First-principles data

crystal	case	functional	remark	log10 of the net rate per site in s⁻¹, ignoring competing reactions (150 °C)	log10 of the net rate per site in s⁻¹, ignoring competing reactions (250 °C)	log10 of the net rate per site in s⁻¹, ignoring competing reactions (350 °C)	log10 of the net rate per site in s⁻¹, ignoring competing reactions (450 °C)
methylated amorphous SiO2 as a model for SiOCH, with 2.8 Si–CH3 nm⁻² and 1.4 OH nm⁻²	reaction OH* + Hacac → acac* + H2O (Hacac = acetylacetone (enol)), cell footprint 1.45 nm², gas pressure set to 10 Pa	transition-state theory on optB88-vdW//r2SCAN+rVV10	r2SCAN+rVV10 missed its lab check on sticking probabilities; a higher saddle may lie on the way; a lower path may exist; one patch of a glass that a learned potential made; the slab may have a lower form	-7.0	-5.9	-5.1	-4.6